gaseous NbF5(py), name: pentafluoro(pyridine)niobium | ωB97X-D3(BJ) | Hirshfeld charge of the niobium atom 1.02 e | lowest Hirshfeld partial charge on any F atom -0.27 e | max. Hirshfeld charge on one F atom -0.23 e | Hirshfeld population charge on the pyridine ligand 0.27 e